DFT results

r2SCAN meta-GGA gives a Zn atom (bonded to 5 O; 3.44 Å from the defect) at an O vacancy holding one H (charge +1; as H on metal; the missing O was bonded to 2 In and 1 Ga; nearest metals Ga at 1.9 Å, In at 2.0 Å, In at 2.4 Å, Ga at 3.3 Å and Zn at 3.4 Å) in amorphous InGaZnO₄ cooled from the melt at 3 K/ps (remark: such values missed their lab check; a learned potential made the glass) a QCC C_Q for Zn-67 of -21.0 MHz and a η (EFG) of 0.51.